We ran PBEsol on HSE06 geometries on interstitial iridium in monoclinic hafnium oxide in P21/c (charge 0, spin 1/2, about C1 symmetry, nucleus: O with 3 Hf at 2.13 to 2.22 Å and 1 Ir at 2.15 Å, 2.15 Å from the atom with the most spin) (remark: this charge is never the stable one) and found that its isotropic ¹⁷O hyperfine coupling a is -38.1 MHz, its axial ¹⁷O hyperfine coupling b (A∥ = a + 2b) is -20.9 MHz, its quadrupole coupling eQVzz/h of ¹⁷O is -3.93 MHz and its net spin on the atom (in its Voronoi cell) is 0.131 electrons.